{"compound": "amorphous La2Hf2O7 with one added Ru atom", "system": "charge state +4, ground-state site in each structural model, averaged over models", "method": "r²SCAN", "remark": "this method missed its lab check; a learned potential made the glass", "nearest-neighbour distance from Ru [Å]": 1.83}
{"compound": "amorphous WO3 with one added Ru atom", "system": "charge state 0, ground-state site in each structural model, averaged over models", "method": "r²SCAN", "remark": "this method missed its lab check; a learned potential made the glass; charge or spin leaves the guest in some cells", "nearest-neighbour distance from Ru [Å]": 1.91}
{"compound": "an extra Ru atom in amorphous As2Se3", "system": "charge -1, mean over cells' lowest sites", "method": "r²SCAN", "remark": "this method missed its lab check; a learned potential made the glass; the guest binds to a flaw of the glass in some cells", "nearest-neighbour distance from Ru [Å]": 2.42}